Compound, Space group, Case, Theory, Remark, Result
AgCu2O4, C2/m, (100) surface, "PET-MAD, on structures that it relaxed and DFT didn't", "on (100), nearest to O", "energy barrier for dissociating gaseous H2 on the surface from a machine learning force field (MLFF), with structures optimised by the same model 1.11 eV; MLIP transition-state energy for H2 dissociation on MLIP-relaxed structures 1.11 eV"
SbTe5, C2221, -, r2SCAN+rVV10, -, ΔEf -0.01 eV per atom
ordered Ba0.5Ca0.5O, Pnma, -, r2SCAN+rVV10, -, ΔEf -3.00 eV per atom
Gd2BeSiO6, R-3, -, DFT (r2SCAN), -, ΔEf -3.25 eV per atom
CdMoTeO6, P-421m, -, DFT (r2SCAN), -, K0 57 GPa
AuReN2, P-6m2, -, DFT (r2SCAN), -, V/N 11.7 A^3/atom
Nb2Ni3Si, P63/mmc, -, DFT (r2SCAN), -, net spin moment 0.51 μ_B/atom
PbSn3O8, P-3m1, -, r2SCAN+rVV10, -, ΔEf -1.49 eV per atom
Cu12Zn6ZrGe5Se24, C2, -, hybrid DFT (HSE06), -, computed E_gap 1.02 eV
K2Nb3S6 (0001) surface, P63/mcm, -, DFT (r2SCAN), -, surface energy σ 0.39 J/m^2
Li6TlSn8Br24 (100) surface, C2, -, DFT (r2SCAN), -, surface energy σ 0.05 J/m^2
Ti6Mo2N7, P4/mmm, -, DFT (r2SCAN), -, net spin moment 0.00 μ_B/atom
alpha-B2O3, -, -, HSEsol, -, net spin moment 0.00 μ_B/atom
Ba2AlNbO6 (210) surface, Fm-3m, -, DFT (r2SCAN), -, surface energy σ 1.22 J/m^2
Mg2Ga2Al4O11, C2/m, -, DFT (r2SCAN), -, V/N 9.4 A^3/atom
CuMg30GaTi8N32, P1, -, r2SCANh, -, net spin moment 0.00 μ_B/atom
B2 LuRh (221) surface, -, -, DFT (r2SCAN), -, E_vac − EF 3.31 eV
CaCu2HfO4, Pnnm, -, hybrid DFT (HSE06), -, computed min. direct gap 3.99 eV; computed SOC-corrected band gap 3.79 eV
LuScTi4Ni8Pd10 (101) surface, P4/mmm, spin-unpolarized, DFT (r2SCAN), -, surface energy σ 2.03 J/m^2
MgFeO2, Amm2, "ion: O, by: vacancy, directions: 1", "r2SCAN+U (on a learned potential's structures, which DFT didn't relax again where its forces were small, with any size correction from that potential's own relaxations)", here with no correction for the supercell's size, Em(V_O) along the lowest-barrier path 1.34 eV
Cs2Hf2Te5, C2/m, -, r2SCAN+rVV10, -, V/N 37.2 A^3/atom
Mg2BeGa4Al2Te12, C2, -, hybrid DFT (HSE06), -, computed min. direct gap 2.34 eV; computed SOC-corrected band gap 1.91 eV
ZnCrP2S6, P21, -, r2SCAN+rVV10, -, ΔEf -0.54 eV per atom
AlSbO4, P21/c, "(010) surface, slab: large", the study of adsorption in HSE06 (starting from r2SCAN's structures), -, ΔE_ads(OH) at the HSE06 level 1.50 eV